DFT results

When the second transition state in the aqueous oxidation of the Si-Si bond of Si(OH)F-Si on an edge of a ten-atom cage cut from silicon and capped with H, as on a (100) face (a cluster model of silicon) by H2SO5 (3 further explicit waters, etchant at 1 mol/L, its parts already together, multistep oxidation; at this point: Si-O forms, Si-Si breaks, O-O breaks and H transfer) is calculated with ωB97M-V/SMD//B3LYP-D4, the Wiberg bond index of the Si–Si bond to the leaving group is 0.74, the charge of the central Si in Knizia's intrinsic atomic orbital scheme is 1.24 e and the IAO atomic charge on the departing Si atom is 0.00 e.
We ran ωB97M-V/SMD//B3LYP-D4 on the second transition state in the aqueous oxidation of the Si-Si bond of Si(OH)2-Si on an edge of a ten-atom cage cut from silicon and capped with H, as on a (100) face (a cluster model of silicon) by H2O2 with HF (3 further explicit waters, etchant at 1 mol/L, its parts already together, multistep oxidation; at this point: Si-O forms, Si-Si breaks, O-O breaks and 2 H transfers) and found that its Wiberg bond index of the Si–Si bond to the leaving group is 0.66, its charge of the central Si in Knizia's intrinsic atomic orbital scheme is 1.25 e and its IAO atomic charge on the departing Si atom is -0.04 e.
When the second transition state in the aqueous cleavage of the Si-Si bond of Si(OH)2-Si on an edge of a ten-atom cage cut from silicon and capped with H, as on a (100) face (a cluster model of silicon) by water (helped by H3PO4) (3 further explicit waters, etchant at 1 mol/L, associative path; at this point: Si-Si breaks and H transfer) is calculated with ωB97M-V/SMD//B3LYP-D4, the Wiberg bond index of the Si–Si bond to the leaving group is 0.27, the charge of the central Si in Knizia's intrinsic atomic orbital scheme is 1.45 e and the IAO atomic charge on the departing Si atom is -0.40 e.
We ran ωB97M-V/SMD//B3LYP-D4 on the second intermediate in the aqueous cleavage of the Si-Si bond of SiF3-SiH2CH3 (a cluster model of carbon-doped silicon) by HF2⁻ (3 further explicit waters, etchant at 1 mol/L, associative path; at this point: adduct) and found that its Wiberg bond index of the Si–Si bond to the leaving group is 0.82, its charge of the central Si in Knizia's intrinsic atomic orbital scheme is 1.68 e and its IAO atomic charge on the departing Si atom is 0.45 e.
When the second transition state in the aqueous oxidation of the Si-Si bond of Si(OH)3-Si(SiH3)2GeH3 (a cluster model of SiGe) by peracetic acid (3 further explicit waters, etchant at 1 mol/L, multistep oxidation; at this point: H transfer) is calculated with ωB97M-V/SMD//B3LYP-D4, the Wiberg bond index of the Si–Si bond to the leaving group is 0.80, the charge of the central Si in Knizia's intrinsic atomic orbital scheme is 1.56 e and the IAO atomic charge on the departing Si atom is -0.22 e.
We ran ωB97M-V/SMD//B3LYP-D4 on the intermediate in the aqueous oxidation of the Si-Si bond of SiH(SiH3)(OH)-SiH3 (a cluster model of silicon) by H2O2 with F⁻ (3 further explicit waters, etchant at 1 mol/L, its parts already together, multistep oxidation; at this point: adduct) and found that its Wiberg bond index of the Si–Si bond to the leaving group is 0.93, its charge of the central Si in Knizia's intrinsic atomic orbital scheme is 0.71 e and its IAO atomic charge on the departing Si atom is 0.32 e.
We ran ωB97M-V/SMD//B3LYP-D4 on the second transition state in the aqueous oxidation of the Si-Si bond of Si(OH)3-Si(OH)3 (a cluster model of silicon) by HO2⁻ (3 further explicit waters, etchant at 1 mol/L, multistep oxidation; at this point: Si-O forms, Si-Si breaks, O-O breaks and 2 H transfers) and found that its Wiberg bond index of the Si–Si bond to the leaving group is 0.62, its charge of the central Si in Knizia's intrinsic atomic orbital scheme is 1.44 e, its IAO atomic charge on the departing Si atom is 1.51 e and its Wiberg index for the partially formed Si-O bond is 0.21.
When the first transition state in the aqueous cleavage of the Si-Si bond of SiH2-Si on an edge of a ten-atom cage cut from silicon and capped with H, as on a (100) face (a cluster model of silicon) by HF (3 further explicit waters, etchant at 1 mol/L, associative path; at this point: Si-F forms and 2 H transfers) is calculated with ωB97M-V/SMD//B3LYP-D4, the Wiberg bond index of the Si–Si bond to the leaving group is 0.80, the charge of the central Si in Knizia's intrinsic atomic orbital scheme is 0.54 e, the IAO atomic charge on the departing Si atom is -0.09 e and the Wiberg index for the partially formed Si-F bond is 0.27.
When the second transition state in the aqueous oxidation of the Si-Si bond of Si(SiH3)3-SiH3 (a cluster model of silicon) by H2O2 with F⁻ (3 further explicit waters, etchant at 1 mol/L, its parts already together, multistep oxidation; at this point: 2 Si-O bonds form, O-O breaks and H transfer) is calculated with ωB97M-V/SMD//B3LYP-D4, the Wiberg bond index of the Si–Si bond to the leaving group is 0.16, the charge of the central Si in Knizia's intrinsic atomic orbital scheme is -0.45 e, the IAO atomic charge on the departing Si atom is 1.03 e and the Wiberg index for the partially formed Si-O bond is 0.15.
When the third transition state in the aqueous cleavage of the Si-Si bond of SiH-Si at a corner of a ten-atom cage cut from silicon and capped with H, as on a (111) face (a cluster model of silicon) by HF2⁻ with NH4⁺ (3 further explicit waters, etchant at 1 mol/L, its parts already together, associative path; at this point: 2 H transfers) is calculated with ωB97M-V/SMD//B3LYP-D4, the Wiberg bond index of the Si–Si bond to the leaving group is 0.04, the charge of the central Si in Knizia's intrinsic atomic orbital scheme is 0.71 e and the IAO atomic charge on the departing Si atom is -0.14 e.
When the first transition state in the aqueous cleavage of the Si-Si bond of Si(OH)3-Si(SiH3)3 (a cluster model of silicon) by HF (3 further explicit waters, etchant at 1 mol/L, associative path; at this point: Si-F forms) is calculated with ωB97M-V/SMD//B3LYP-D4, the Wiberg bond index of the Si–Si bond to the leaving group is 0.85, the charge of the central Si in Knizia's intrinsic atomic orbital scheme is 1.59 e, the IAO atomic charge on the departing Si atom is -0.26 e and the Wiberg index for the partially formed Si-F bond is 0.21.
We ran ωB97M-V/SMD//B3LYP-D4 on the first transition state in the aqueous oxidation of the Si-Si bond of SiF2-Si on an edge of a ten-atom cage cut from silicon and capped with H, as on a (100) face (a cluster model of silicon) by H2O2 with HCl (3 further explicit waters, etchant at 1 mol/L, its parts already together, multistep oxidation; at this point: Si-O forms and H transfer) and found that its Wiberg bond index of the Si–Si bond to the leaving group is 0.90, its charge of the central Si in Knizia's intrinsic atomic orbital scheme is 1.19 e, its IAO atomic charge on the departing Si atom is -0.03 e and its Wiberg index for the partially formed Si-O bond is 0.36.
When the first intermediate in the aqueous cleavage of the Si-Si bond of SiH(OH)-SiH2 in the ring SiH(OH)(SiH2)4 (a cluster model of amorphous silicon) by OH⁻ (3 further explicit waters, etchant at 1 mol/L, associative path; at this point: adduct) is calculated with ωB97M-V/SMD//B3LYP-D4, the Wiberg bond index of the Si–Si bond to the leaving group is 0.91, the charge of the central Si in Knizia's intrinsic atomic orbital scheme is 0.84 e and the IAO atomic charge on the departing Si atom is 0.12 e.
When the intermediate in the aqueous oxidation of the Si-Si bond of SiF3-SiH(SiH3)2 (a cluster model of silicon) by HO2⁻ (3 further explicit waters, etchant at 1 mol/L, multistep oxidation; at this point: adduct) is calculated with ωB97M-V/SMD//B3LYP-D4, the Wiberg bond index of the Si–Si bond to the leaving group is 0.83, the charge of the central Si in Knizia's intrinsic atomic orbital scheme is 1.67 e, the IAO atomic charge on the departing Si atom is -0.10 e and the Wiberg bond index of the newly formed Si–O bond is 0.56.
When the first intermediate in the aqueous oxidation of the Si-Si bond of SiF3-SiH2F (a cluster model of silicon) by HO2⁻ (3 further explicit waters, etchant at 1 mol/L, multistep oxidation; at this point: adduct) is calculated with ωB97M-V/SMD//B3LYP-D4, the Wiberg bond index of the Si–Si bond to the leaving group is 0.85, the charge of the central Si in Knizia's intrinsic atomic orbital scheme is 1.63 e, the IAO atomic charge on the departing Si atom is 0.78 e and the Wiberg bond index of the newly formed Si–O bond is 0.71.
We ran ωB97M-V/SMD//B3LYP-D4 on the first transition state in the aqueous cleavage of the Si-Si bond of SiF2-Si on an edge of a ten-atom cage cut from silicon and capped with H, as on a (100) face (a cluster model of silicon) by HF with H3O⁺ (3 further explicit waters, etchant at 1 mol/L, its parts already together, associative path; at this point: Si-F forms and H transfer) and found that its Wiberg bond index of the Si–Si bond to the leaving group is 0.93, its charge of the central Si in Knizia's intrinsic atomic orbital scheme is 1.16 e, its IAO atomic charge on the departing Si atom is -0.02 e and its Wiberg index for the partially formed Si-F bond is 0.18.